First-principles data

Q: What does rev-vdW-DF2//r2SCAN+rVV10 give for the reaction NiCl2* + CO(g) → NiCl2(CO)* at a top Ni atom (originally bonded to 5 O) on bare NiO(100) surface (1.38 nm² cell) (remark: not checked against measurements; a state may be metastable)?
A: The reaction energy of the ligand uptake step is -1.47 eV.

Q: What does r2SCAN+rVV10//rev-vdW-DF2 give for C/Rh(100) adlayer system with atomic C (1.16 nm² cell) (remark: the surface itself rearranges; the thin slab's top layer has slid)?
A: The average formation energy per adsorbate at a coverage of 13.8 nm⁻², relative to gas-phase CH4 and H2 is 1.48 eV and the average formation energy per adsorbate at a coverage of 17.2 nm⁻², relative to gas-phase CH4 and H2 is 1.65 eV.

Task: estimate the LC-ωPBE-D3(BJ)/SMD//B3LYP-D4 result for Si-O acid hydrolysis of Si(OH)3-OH by H3O⁺(aq) (4 further explicit waters, etchant at 1 mol/L, associative path) (remark: this method missed its lab check; the change with temperature is unreliable; probably too high, as the hydronium must stay beside the bond).
Answer: log10 of the per-bond transition state theory rate in s⁻¹ at 80 °C in 1 M etchant 0.8 and log10 of the per-bond transition state theory rate in s⁻¹ at 160 °C in 1 M etchant 1.0

Task: estimate the PBEsol ΔSCF on HSE06 geometries result for a C atom (bonded to 3 Si at 1.79 to 1.81 Å; 2.8 Å from the defect's centre; 0.8 Å into the 4H-SiC from the interface) at C on Si's site (charge -1; spin moment 1 μB; 2.3 Å into the 4H-SiC from the interface) in a stack of SiO2/4H-SiC(1-100) interface (remark: atoms' shifts narrowly missed their lab check; one small model of the interface).
Answer: initial-state contribution to the C 1s core-level shift relative to the mean line position inside defect-free 4H-SiC -1.91 eV and core-hole relaxation contribution to the C 1s chemical shift vs. the defect-free 4H-SiC interior average -0.09 eV

Task: estimate the harmonic transition-state theory on rev-vdW-DF2 result for Mo(C6H6)2* → Mo(C6H6)* + C6H6* on tetragonal MoSi2(112) (Si-terminated) with 6.1 Cl/nm² preadsorbed (1.65 nm² cell) (remark: this method missed its lab check on clean surfaces' barriers; the surface itself rearranges; includes a transfer of charge that depends on the cell, and is probably overstated; the barrier may be too high, as the path starts above the reactants' lowest state; the layer rearranges into a higher form than its reference, and a lower one may exist; the search may have missed a lower arrangement of the layer; may include a further rebuilding of the surface; only an estimate, as no saddle converged; may be too fast, as any rise to the separated fragments isn't counted).
Answer: base-10 logarithm of the forward reaction rate constant in s⁻¹ at 200 °C -14.9, base-10 logarithm of the forward reaction rate constant in s⁻¹ at 300 °C -10.1 and base-10 logarithm of the forward reaction rate constant in s⁻¹ at 400 °C -6.8

Q: What does B3LYP-D4/C-PCM with no outer waters give for aqueous [Pb(C3H2O4)2(H2O)]²⁻ (distorted seesaw, singlet, ligand bound by 3 carboxyl O; ligand, in any protonation state: malonate)?
A: The bond length r(O-H) at the H bearing the most positive charge is 0.969 Å, the zero-point energy is 342.5 kJ/mol and the lead coordination number (CN) is 4.

Task: estimate the DD-r2SCAN result for Cr replacing La in hexagonal La2O3 (net spin 2 μB at charge +1 and 3 μB at charge 0) (remark: the host also self-traps holes; such values missed their lab check).
Answer: photoluminescence linewidth at 0 K for recombination of a valence-band hole with the defect in charge state 0 0.60 eV

Q: What does PBEsol on r2SCAN geometries give for Sb on Ta's site in amorphous TaB2 (mean over sites) (remark: not checked against measurements; a learned potential made the glass)?
A: The substitution energy with bulk Sb and bulk Ta as reference states is 5.10 eV.

Q: What does r²SCAN give for a Te-site vacancy paired with an interstitial H atom in ZnTe (charge +1, C2v symmetry, atom: the defect's H, with 2 Zn as neighbours)?
A: The Zn–H–Zn bond angle is 145 °.

Q: What does ωB97M-V/SMD//B3LYP-D4 give for the aqueous oxidation of the Si-Ge bond of SiH-Ge at a corner of a ten-atom cage cut from silicon and capped with H, as on a (111) face, with Si elsewhere (a cluster model of SiGe) by peracetic acid (3 further explicit waters, etchant at 1 mol/L, one-step oxidation) (remark: this method missed its lab check)?
A: The electronic energy of the entrance-channel complex relative to the separated-reactant asymptote is -33.8 kJ/mol, the electronic energy of the transition state relative to the separated reactants (Si-O forms, Ge-O forms, Si-Ge breaks, O-O breaks and H transfer) is 65.9 kJ/mol and the ΔE_el(separated reactants → product complex) is -438.0 kJ/mol.

Q: What does optB88-vdW//rev-vdW-DF2 give for the reaction HCOOH* → CHOH* + O* on Ru(10-15) precovered with 1.8 acac per nm² (1.69 nm² cell, acac: acetylacetonate) (remark: the same calculation in rev-vdW-DF2 missed its lab check on clean surfaces' barriers; the barrier may be far too high, as the path may not begin at the reactant's lowest pose; the barrier may be too low, as DFT didn't follow the whole path)?
A: The barrier height from the adsorbed reactant to the transition state is 0.81 eV and the reverse activation energy relative to the separately adsorbed products is 1.43 eV.

Q: What does r²SCAN give for Ge on Si's site near Si on Ni's site in NiSi2 (#225) (remark: not checked against measurements; the real crystal may never be dilute in its defects)?
A: The formation energy relative to the Ge_Ni substitution is -0.70 eV.

Task: estimate the r2SCAN+rVV10 result for a surface Hf atom (bonded to 6 O, and to N of the adsorbate; 3.2 Å below the adsorbate-free surface's top heavy atom) beside intact adsorbed MeNH2 on OH-terminated amorphous HfO2 (6.7 OH nm⁻²) (coverage 0.84 per nm²) (remark: one small patch, and a learned potential made the glass).
Answer: minimum Hf–O bond length 2.02 Å, longest Hf–O bond length 2.26 Å and d(Hf–N_ads) 2.42 Å

Task: estimate the r²SCAN result for Sn replacing Ga paired with an O-site vacancy in beta-Ga2O3 (#12) (on the Ga site with 4 O neighbours at a mean 1.84 Å and the O site with 3 Ga neighbours at a mean 1.91 Å, net spin 1 μB at charge +2 and 0 μB at charge +1, in a metastable form at charge +2) (remark: one charge is never the lowest (negative U); the pair isn't bound at some charges; such values missed their lab check).
Answer: lattice relaxation energy in charge state +2, starting from the relaxed structure of charge state +1 0.76 eV, Huang–Rhys factor in charge state +2, starting from the geometry of charge state +1 25, effective phonon energy ħΩ in charge state +2, along the +2/+1 configuration coordinate 22 meV, lattice relaxation energy in charge state +1, starting from the relaxed structure of charge state +2 0.91 eV, Huang–Rhys factor in charge state +1, starting from the geometry of charge state +2 28 and effective phonon energy ħΩ in charge state +1, along the +2/+1 configuration coordinate 25 meV

Q: What does B3LYP-D4/C-PCM give for the first transition state in the aqueous cleavage of the Zr-O bond of Zr(OH)2F-OZr(OH)3 (a cluster model of ZrO2) by H3PO4 (3 further explicit waters, etchant at 1 mol/L, a path on which the metal first binds the new group; at this point: Zr-O forms)?
A: The zirconium–oxygen separation along the bond to the leaving group is 1.980 Å, the imaginary-mode frequency ν_i (magnitude) is 89 1/cm, the zirconium–oxygen separation along the forming bond is 3.046 Å and the forming bond–leaving group bond angle is 73 °.

Task: estimate the LDA + Kubo-Greenwood on PBEsol geometries result for randomly placed Ga atoms on Al sites in RuAl (#221) (25.0 per 100 lattice sites, or 50% of the Al sites, atoms at rest, averaged over directions).
Answer: residual resistivity ρ_0 4.3 μΩ cm and ρ_res/c (c = defect concentration) 0.17 μΩ cm per % of sites

Q: What does r2SCAN+rVV10 on rev-vdW-DF2 geometries give for an ordered monolayer of the amine C8H19N (R-NH2 → RNH2*, R = octyl) on bare TiC(100) surface (4.29 molecules per nm², 2 per cell) (remark: this kind of calculation missed its lab check; such changes were mostly too negative)?
A: The work function change upon coating is -2.21 eV.

Task: estimate the optB86b-vdW on r2SCAN geometries result for interstitial Nb (Nb_i) diffusion in MoP (#187) (remark: not checked against measurements).
Answer: migration energy in the (001) plane 1.35 eV, migration barrier in all three dimensions 1.63 eV, solution energy at the highest saddle point, relative to bulk Nb 7.89 eV, ΔE (true interstitial − most stable form, on a host atom's site) 0.62 eV and activation energy for migration as a true interstitial, with no stop on a host atom's site 0.73 eV

Task: estimate the CCSD(T)//ωB97X-D3(BJ) result for SiCl(CH3)3 + HBr → SiBrCl(CH3)2 + CH4 (gas-phase protonolysis).
Answer: molar reaction enthalpy Δ_rH at T = 298 K -94.2 kJ/mol

Task: estimate the GGA-PBEsol result for zinc blende AlN with Li on 8.33% of the cation sites and Si on 16.7% of the cation sites (stress-free, one quasi-random Al36Si8Li4N48 cell) (remark: not checked against measurements).
Answer: lattice constant a 4.351 Å

Q: What does ωB97X-D3(BJ) give for the reactant complex for gas-phase oxidative addition of N2H4 to Ni(CO)3 to give Ni(NH2)2(CO)3 (singlet)?
A: The entropy relative to the separated reactants at 298 K and 1 bar is -144.5 J/(mol K) and the Hirshfeld charge of the first reactant fragment is -0.21 e.

Q: What does HSE06 + transition-state theory with r2SCAN prefactors give for one Cl atom replacing one O atom in amorphous In-Ga oxide (In:Ga atomic ratio 1:5) (mean over sites) (remark: a learned potential made the glass; not checked against measurements; a lower hop is often missed; one hop doesn't show how mobile it is)?
A: The decimal logarithm of the per-second rate for Cl hopping to another site over the lowest barrier, charge +1, at 100 °C is -14.9, the decimal logarithm of the per-second rate for Cl hopping to another site over the lowest barrier, charge +1, at 250 °C is -6.9 and the decimal logarithm of the per-second rate for Cl hopping to another site over the lowest barrier, charge +1, at 400 °C is -2.4.

Q: What does r²SCAN give for interstitial P in CoSi2 (Fm-3m) (most stable site, P takes a site of Co and pushes that atom out, P next to 1 Co and 8 Si, host Co displaced off the lattice sites, P taken from PH3 with release of H2) (remark: not checked against measurements)?
A: The solution energy without ZPE correction is 1.19 eV and the ZPE-corrected solution energy is 1.01 eV.

Q: What does r2SCAN on HSE06 geometries give for C replacing B paired with an interstitial H atom in h-BN (#194) (at the measured lattice, charge +1, spin 1/2, about C3v symmetry, nucleus: N with 1 C at 1.43 Å and 2 B at 1.47 Å, 2.03 Å from the atom with the most spin, mean of 3 alike) (remark: this charge is never the stable one)?
A: The C_Q(¹⁴N) is 2.64 MHz and the spin-up minus spin-down electron count in the atom's Voronoi cell is 0.150 electrons.

Q: What does rev-vdW-DF2 give for an ordered monolayer of the carboxylic acid C11H5F17O2 (R-COOH → RCOO* + H*, R = 1H,1H,2H,2H-perfluorodecyl, H* on a surface anion) on bare tetragonal SrTiO3(001), SrO-ended (1.65 molecules per nm², 1 per cell) (remark: this kind of calculation missed its lab check; such changes were mostly too negative)?
A: The change in work function after coating, taken as the vacuum-level step with band bending neglected is 1.24 eV.

Q: What does ωB97M-V/SMD//B3LYP-D4 give for the cleavage of the Si–O bond by H3PO4 in water for the Si(OSiH3)(OH)2-OSiH3 cluster model of SiO2 (2 further explicit waters, etchant at 1 mol/L, associative path) (remark: this method missed its lab check)?
A: The relative Gibbs energy of the pre-reactive complex (25 °C, separated reactants as zero) is 20.0 kJ/mol, the G(TS1) − G(separated reactants) for Si–O formation at 25 °C is 43.7 kJ/mol, the Gibbs free energy at 25 °C of adduct intermediate Int1 referenced to the infinitely separated reactants is 40.0 kJ/mol, the Gibbs free energy of the second transition state (H transfer) relative to the separated reactants at 25 °C is 67.4 kJ/mol, the Gibbs free energy of the second intermediate (adduct) relative to the separated reactants at 25 °C is 60.0 kJ/mol and the G(product complex) − G(separated reactants) at 25 °C is 22.3 kJ/mol.

Task: estimate the r2SCAN+rVV10 result for a free-standing (0001) film of 6 cation layers cut from wurtzite (P63mc) GaN (2×2 cell, with 4 × (OH⁻ added on the positive face and H⁺ added on the negative face) per 35 Å² cell) (remark: not checked against measurements; the relaxation didn't fully converge).
Answer: cation layer 1–2 spacing (numbering from the +P face) 3.024 Å, cation layer 2–3 spacing (numbering from the +P face) 2.594 Å, cation layer 3–4 spacing (numbering from the +P face) 2.609 Å, cation layer 4–5 spacing (numbering from the +P face) 2.609 Å and cation layer 5–6 spacing (numbering from the +P face) 2.615 Å

Q: What does HSE give for Ba replacing In in ZnInGaO4 (#160) (ordered model, charge -1) (remark: its small supercell probably lowers the symmetry)?
A: The on-site spring constant k_min of barium in the most compliant direction is 5.3 eV/Å², the on-site force constant of Ba along the intermediate principal axis is 14.6 eV/Å² and the Ba self-force constant along the stiffest principal axis is 14.7 eV/Å².

Task: estimate the GGA-PBEsol result for the band of the bend of SiH bonded to three Si (the higher in wavenumber of 2 such; 2 modes per cell) at the reacting site after the step Ge2H6(g) → GeH3* + GeH3* (at two bonded surface atoms (bare Ge and bare Ge)) on otherwise H-covered Si(110) (1.3 nm² cell) (remark: not checked against measurements; the product may have lower forms; rough, from few k-points).
Answer: infrared intensity per cell, sum of the two in-plane polarizations 570 km/mol

Task: estimate the RPBE//r2SCAN+rVV10 result for the reaction N-H* + N-Zr(C5H5)(NMe2)2* → (N)2Zr(C5H5)(NMe2)* + HNMe2 (later ligand exchange; following N-H* + ZrCp(NMe2)3 → N-Zr(C5H5)(NMe2)2* + HNMe2; the grafted Zr is bonded to one NH of the surface) on (0001) face of β-Si3N4 bearing 6.0 NH2 and 6.0 NH per 100 Å² (1.50 nm² cell) (remark: not checked against measurements; may be largely strain).
Answer: reaction energy ΔE with the products at infinite separation -0.29 eV, reaction energy excluding product desorption -0.08 eV and E_des of the gas-phase product -0.21 eV

Q: What does r²SCAN give for vacancy-assisted Si migration in IrAl (#221) (on Al's site, paired with a vacancy of Al) (remark: not checked against measurements; the ideal crystal is unstable in this method; an upper bound; activation energies built on it missed their lab check)?
A: The migration barrier in all three dimensions is 2.58 eV and the energy of the highest solute–vacancy exchange transition state above the lowest-energy solute–vacancy pair is 1.73 eV.

Task: estimate the DD-PBE0 on HSE06 geometries result for antisite C on the Si sublattice paired with Cl replacing C in 4H-SiC (4H polytype, charge +2, spin 1/2, on the hexagonal site of Si and the quasi-cubic site of C, about Cs symmetry, nucleus: Cl with 3 Si at 2.22 to 2.27 Å and 1 C at 2.53 Å, part of the defect, 2.53 Å from the atom with the most spin).
Answer: ³⁵Cl quadrupole coupling constant 25.1 MHz and spin-up minus spin-down electron count in the atom's Voronoi cell 0.022 electrons